{"compound": "Pt-Cu-Au compound Pt6Cu5Au", "space_group": "Immm, no. 71", "method": "DFT-r2SCAN", "ε_2^inter(0.5 eV)": 77, "ε_2^inter(0.75 eV)": 48, "ε_2^inter(1 eV)": 35, "ε_2^inter(1.25 eV)": 31, "ε_2^inter(1.5 eV)": 25, "ε_2^inter(2 eV)": 17}
{"compound": "MgNb2Pd9", "space_group": "P4/mmm", "method": "DFT-r2SCAN", "ε_2^inter(0.5 eV)": 31, "ε_2^inter(0.75 eV)": 29, "ε_2^inter(1 eV)": 33, "ε_2^inter(1.25 eV)": 46, "ε_2^inter(1.5 eV)": 43, "ε_2^inter(2 eV)": 42}
{"compound": "Mg-In-Bi compound Mg5In6Bi", "space_group": "Immm, no. 71", "method": "DFT-r2SCAN", "ε_2^inter(0.5 eV)": 196, "ε_2^inter(0.75 eV)": 98, "ε_2^inter(1 eV)": 70, "ε_2^inter(1.25 eV)": 61, "ε_2^inter(1.5 eV)": 39, "ε_2^inter(2 eV)": 19}
{"compound": "Ca-Rh-In compound Ca2Rh2In3", "space_group": "C2/m, no. 12", "method": "DFT-r2SCAN", "ε_2^inter(3 eV)": 12, "ε_2^inter(5 eV)": 5.5}
{"compound": "Ti5Si2Te2", "space_group": "Cmce, no. 64", "method": "DFT-r2SCAN", "ε_2^inter(3 eV)": 11, "ε_2^inter(5 eV)": 11}
{"compound": "BaGa2Si2 (barium gallium silicide)", "space_group": "Cmcm, no. 63", "method": "DFT-r2SCAN", "ε_2^inter(3 eV)": 26, "ε_2^inter(5 eV)": 7.6}
{"compound": "Ba4IrBr4 (barium iridium bromide)", "space_group": "C2/m, no. 12", "method": "r2SCAN+rVV10", "ε_2^inter(3 eV)": 5.6, "ε_2^inter(5 eV)": 3.0}
{"compound": "Fe-Co-Ir-Ga compound FeCoIrGa", "space_group": "F-43m, no. 216", "method": "DFT-r2SCAN", "ε_2^inter(3 eV)": 17, "ε_2^inter(5 eV)": 8.8}
{"compound": "Zr5Pb3Si", "space_group": "P63/mcm", "method": "DFT-r2SCAN", "ε_2^inter(3 eV)": 16, "ε_2^inter(5 eV)": 13}
{"compound": "IrB3", "space_group": "P-6m2", "method": "DFT-r2SCAN", "ε_2^inter(0.5 eV)": 42, "ε_2^inter(0.75 eV)": 16, "ε_2^inter(1 eV)": 7.3, "ε_2^inter(1.25 eV)": 5.4, "ε_2^inter(1.5 eV)": 4.5, "ε_2^inter(2 eV)": 4.8}
{"compound": "Nb-W-Mo compound Nb8W2Mo", "space_group": "C2/m, no. 12", "method": "DFT-r2SCAN", "ε_2^inter(3 eV)": 20, "ε_2^inter(5 eV)": 24}
{"compound": "Zr-Mn-Pt compound Zr2MnPt", "space_group": "P4/mmm, no. 123", "method": "DFT-r2SCAN", "ε_2^inter(3 eV)": 11, "ε_2^inter(5 eV)": 11}
{"compound": "Ba3SbO", "space_group": "Pm-3m, no. 221", "method": "r2SCAN+rVV10", "ε_2^inter(0.5 eV)": 18, "ε_2^inter(0.75 eV)": 14, "ε_2^inter(1 eV)": 5.9, "ε_2^inter(1.25 eV)": 1.7, "ε_2^inter(1.5 eV)": 1.9, "ε_2^inter(2 eV)": 1.0}
{"compound": "Ga-Bi compound GaBi", "space_group": "P4/nmm, no. 129", "method": "r2SCAN+rVV10", "ε_2^inter(3 eV)": 21, "ε_2^inter(5 eV)": 6.6}
{"compound": "Hf-Ni-Pt-Cu compound HfNiPtCu", "space_group": "I-4m2, no. 119", "method": "DFT-r2SCAN", "ε_2^inter(3 eV)": 18, "ε_2^inter(5 eV)": 12}
{"compound": "Sc-Ga-Al compound Sc5GaAl2", "space_group": "I4/mcm, no. 140", "method": "DFT-r2SCAN", "ε_2^inter(0.5 eV)": 62, "ε_2^inter(0.75 eV)": 57, "ε_2^inter(1 eV)": 42, "ε_2^inter(1.25 eV)": 27, "ε_2^inter(1.5 eV)": 23, "ε_2^inter(2 eV)": 11}
{"compound": "Sc-Hf-Fe-Co compound ScHfFeCo", "space_group": "P4mm, no. 99", "method": "DFT-r2SCAN", "ε_2^inter(3 eV)": 20, "ε_2^inter(5 eV)": 11}
{"compound": "Sr-Pt-Ag-In compound Sr2Pt3AgIn4", "space_group": "P-4m2, no. 115", "method": "DFT-r2SCAN", "ε_2^inter(0.5 eV)": 82, "ε_2^inter(0.75 eV)": 59, "ε_2^inter(1 eV)": 33, "ε_2^inter(1.25 eV)": 25, "ε_2^inter(1.5 eV)": 16, "ε_2^inter(2 eV)": 13}
{"compound": "LaY2ScS4 (lanthanum yttrium scandium sulfide)", "space_group": "P2/m, no. 10", "method": "DFT-r2SCAN", "ε_2^inter(0.5 eV)": 16, "ε_2^inter(0.75 eV)": 4.9, "ε_2^inter(1 eV)": 3.0, "ε_2^inter(1.25 eV)": 2.4, "ε_2^inter(1.5 eV)": 2.2, "ε_2^inter(2 eV)": 1.7}
{"compound": "La-Ag-In compound LaAgIn3", "space_group": "I4mm, no. 107", "method": "DFT-r2SCAN", "ε_2^inter(0.5 eV)": 64, "ε_2^inter(0.75 eV)": 51, "ε_2^inter(1 eV)": 30, "ε_2^inter(1.25 eV)": 32, "ε_2^inter(1.5 eV)": 35, "ε_2^inter(2 eV)": 24}
{"compound": "Pd-Au compound Pd7Au", "space_group": "Fm-3m, no. 225", "method": "DFT-r2SCAN", "ε_2^inter(0.5 eV)": 74, "ε_2^inter(0.75 eV)": 46, "ε_2^inter(1 eV)": 37, "ε_2^inter(1.25 eV)": 30, "ε_2^inter(1.5 eV)": 26, "ε_2^inter(2 eV)": 17}
{"compound": "Ba4Ag5Au2", "space_group": "P2/m", "method": "DFT-r2SCAN", "ε_2^inter(0.5 eV)": 64, "ε_2^inter(0.75 eV)": 35, "ε_2^inter(1 eV)": 21, "ε_2^inter(1.25 eV)": 22, "ε_2^inter(1.5 eV)": 19, "ε_2^inter(2 eV)": 11}
{"compound": "Zr2OsSi2 (zirconium osmium silicide)", "space_group": "P4/mbm, no. 127", "method": "DFT-r2SCAN", "ε_2^inter(0.5 eV)": 25, "ε_2^inter(0.75 eV)": 21, "ε_2^inter(1 eV)": 25, "ε_2^inter(1.25 eV)": 26, "ε_2^inter(1.5 eV)": 24, "ε_2^inter(2 eV)": 23}
{"compound": "Co-Au-Al compound CoAuAl2", "space_group": "P4/mmm, no. 123", "method": "DFT-r2SCAN", "ε_2^inter(0.5 eV)": 21, "ε_2^inter(0.75 eV)": 17, "ε_2^inter(1 eV)": 16, "ε_2^inter(1.25 eV)": 21, "ε_2^inter(1.5 eV)": 23, "ε_2^inter(2 eV)": 19}